{"compound": "HfW3C4(0 1 0) slab", "space_group": "C2/m, no. 12", "system": "4.7 Å slab", "method": "MACE-MPA-0 (machine-learned potential)", "surface formation energy [J m⁻²]": 2.39}
{"compound": "TiCuAl2", "space_group": "P1, no. 1", "system": "neutral Cu vacancy, supercell of 36 atoms", "method": "HSE12s", "DOS within ~0.4 eV of EF [states/eV per atom]": 0.542}
{"compound": "HfTa2Mn3(1 1 0) slab", "space_group": "P4/mmm, no. 123", "system": "8.6 Å slab", "method": "r2SCAN", "magnetization M [μ_B/atom]": 0.56}
{"compound": "SrAuZn3", "space_group": "I4mm", "system": "(100) surface, 6.4 Å film", "method": "r2SCAN", "mean nearest-neighbor separation [angstrom]": 2.682, "film thickness measured between the outermost atomic centers [angstrom]": 4.250, "shortest interatomic distance [angstrom]": 2.505}
{"compound": "Pt3TeS5", "space_group": "Cm, no. 8", "system": "two-dimensional crystal, 2 layers thick", "method": "LDA", "remark": "doubtful", "ionisation energy [eV]": 5.00}
{"compound": "Ga3B2P3Sb2(11-20) slab", "space_group": "R3m, no. 160", "system": "7.5 Å slab", "method": "HSE06", "CBM depth below vacuum [eV]": 4.03}
{"compound": "La6GaSn2", "system": "film, in (10-10) orientation,, slab thickness of about 7 Å, surface indexed in the ordered cell", "method": "LDA", "E_vac − EF [eV]": 3.07}
{"compound": "Ba3Ag2", "space_group": "R-3, no. 148", "system": "Cs substitutional on Ba (14-fold site), 1-in-18 replacement", "method": "PBEsol", "ΔE_sub [eV]": 0.76}
{"compound": "RuCd2C6N6", "space_group": "P-31m", "method": "DD-RSH-CAM", "theoretical widest gap in the density of states around EF [eV]": 5.726, "theoretical electronic gap between occupied and empty levels [eV]": 5.726}
{"compound": "Y3In2N5", "space_group": "Immm", "method": "SevenNet-0 (machine-learned potential)", "formation energy from the elements [eV per atom]": -0.96}
{"compound": "delta-lithium aluminate(1 1 0) slab", "system": "9.6 Å slab", "method": "rigid-ion Morse (force field)", "surface formation energy [J m⁻²]": 2.45}
{"compound": "YRu2CP", "space_group": "Cmcm", "method": "PET-OMAD-S (machine-learned potential)", "formation energy from the elements [eV per atom]": -0.73}
{"compound": "In3Ga2As3Sb2", "space_group": "Imm2", "system": "(100) surface, 4.3 Å film", "method": "r2SCAN+D3(BJ)+SOC", "remark": "doubtful: it includes the strain energy of another functional's geometry", "surface formation energy [J m⁻²]": 0.53}
{"compound": "Co4NiPtAl6", "space_group": "C2/m", "method": "vdW-DF2", "remark": "doubtful: it includes the strain energy of another functional's geometry", "alloy formation enthalpy from the Cmmm parent compounds Co2PtAl3 and Co2NiAl3 [meV/atom]": -5.565}
{"compound": "Mg6GaO8", "space_group": "Fm-3m, no. 225", "system": "neutral O vacancy (5-fold site), supercell of 30 atoms", "method": "PBEsol", "DOS within ~0.4 eV of EF [states/eV per atom]": 0.000}
{"compound": "RbK5As2", "space_group": "P3m1", "system": "(11-20) surface, 11.5 Å film", "method": "r2SCAN", "ionisation energy [eV]": 2.32}
{"compound": "MgZnO2", "space_group": "P63mc, no. 186", "system": "neutral O vacancy (next to 1 Mg and 3 Zn), supercell of 32 atoms", "measured": "Mg0.5Zn0.5O (alloy): band gap 4.5 eV (film, metastable solid solution)", "method": "LDA", "theoretical widest gap in the density of states around EF [eV]": 1.386, "theoretical electronic gap between occupied and empty levels [eV]": 1.386}
{"compound": "Mn2Co3Al(1 0 0) slab", "space_group": "Cmmm, no. 65", "system": "7.9 Å slab", "method": "PBEsol", "theoretical band gap Eg [eV]": 0.00}
{"compound": "LaYInGa", "space_group": "P4mm, no. 99", "system": "neutral In-on-La antisite defect, supercell of 32 atoms", "method": "HSE06", "DOS within ~0.4 eV of EF [states/eV per atom]": 0.454}
{"compound": "AgCuSb", "space_group": "P4/nmm, no. 129", "method": "PBEsol", "remark": "without LO-TO splitting", "maximum zone-center phonon frequency (no LO-TO splitting) [cm-1]": 178}
{"compound": "CdBiS2Cl", "space_group": "C2/m", "system": "neutral Bi vacancy, 30-atom cell", "method": "r2SCAN+D3(BJ)", "net spin magnetisation per cell [μ_B]": 3, "maximum local spin moment [μ_B]": 0.798}
{"compound": "Ba2Ir3O8(1 1 0) slab", "space_group": "C2/m, no. 12", "system": "11.1 Å slab", "method": "r2SCAN", "remark": "doubtful: the gap is so narrow that the bands may be crossed or inverted", "theoretical band gap Eg [eV]": 0.02}
{"compound": "Sr2Ca6Ir(1 1 1) slab", "space_group": "Fm-3m, no. 225", "system": "13.0 Å slab", "method": "r2SCAN+SOC", "E_vac − EF [eV]": 2.74}
{"compound": "CdGa2SnO6", "space_group": "C2/c", "system": "(001) surface, 5.5 Å film", "method": "HSE06", "theoretical band gap Eg [eV]": 2.99}